{"formula": "LiCa2BiSe4", "sg": "P2/m", "xc": "r2SCAN+rVV10 shifted to the HSE06 gap", "refractive index at 589 nm (at 44° from c)": 2.97, "refractive index at 589 nm (along b)": 3.09, "refractive index at 589 nm (at 25° from a)": 3.14}
{"formula": "Ag1 Cl6 Hf1 Li1", "sg": "P-31c, No. 163", "xc": "r2SCAN shifted to the HSE06 gap", "refractive index at 589 nm (across c)": 1.92, "refractive index at 589 nm (along c)": 1.93}
{"formula": "cadmium iodide (CdI2)", "sg": "P-3m1, No. 164", "xc": "r2SCAN shifted to the HSE06 gap + SOC", "refractive index at 589 nm (across c)": 2.36, "refractive index at 589 nm (along c)": 2.33, "observed": "CdI2 (phase not stated): refractive index = 2.7 (at 600 nm)"}
{"formula": "bismuth tellurobromide (BiTeBr)", "sg": "P3m1, No. 156", "xc": "r2SCAN shifted to the HSE06 gap + SOC", "refractive index at 589 nm (across c)": 3.76, "refractive index at 589 nm (along c)": 3.58}
{"formula": "Cl10 P1 U1", "sg": "P-1, No. 2", "xc": "r2SCAN+rVV10 shifted to the HSE06 gap", "refractive index at 589 nm (at 33° from a)": 1.80, "refractive index at 589 nm (at 55° from b)": 1.81, "refractive index at 589 nm (at 35° from c)": 1.81}
{"formula": "SrCa7Mn6Cr2O23", "sg": "P1", "xc": "r2SCAN+U shifted to the HSE06 gap", "refractive index at 589 nm (nearly perpendicular to the bc plane)": 1.93, "refractive index at 589 nm (nearly perpendicular to the ab plane)": 2.59, "refractive index at 589 nm (at 4° from b)": 2.67}
{"formula": "Ag2 Cl3 Rb1", "sg": "Immm, No. 71", "xc": "r2SCAN+rVV10 shifted to the HSE06 gap", "refractive index at 589 nm (along a)": 1.81, "refractive index at 589 nm (along b)": 1.90, "refractive index at 589 nm (along c)": 1.91}
{"formula": "CsCrCl3", "sg": "C2/c", "xc": "r2SCAN+U+rVV10 shifted to the HSE06 gap", "refractive index at 589 nm (at 20° from a)": 1.74, "refractive index at 589 nm (at 6° from b)": 1.75, "refractive index at 589 nm (at 22° from c)": 1.78}
{"formula": "C10H17N3O6", "sg": "P-1, No. 2", "xc": "r2SCAN+rVV10 shifted to the HSE06 gap", "refractive index at 589 nm (at 6° from a)": 1.50, "refractive index at 589 nm (at 38° from b)": 1.96, "refractive index at 589 nm (at 25° from c)": 2.75}
{"formula": "gold(III) fluoride (AuF3)", "sg": "R-3c, No. 167", "xc": "r2SCAN shifted to the HSE06 gap", "refractive index at 589 nm (across c)": 6.17, "refractive index at 589 nm (along c)": 6.32}
{"formula": "H7 Ir1 Rb2", "sg": "C2/c, No. 15", "xc": "r2SCAN shifted to the HSE06 gap", "refractive index at 589 nm (at 22° from c)": 1.73, "refractive index at 589 nm (along b)": 1.74, "refractive index at 589 nm (at 59° from a)": 1.76}
{"formula": "Li6 N4 Os1", "sg": "P42/nmc, No. 137", "xc": "r2SCAN shifted to the HSE06 gap", "refractive index at 589 nm (across c)": 1.75, "refractive index at 589 nm (along c)": 1.74}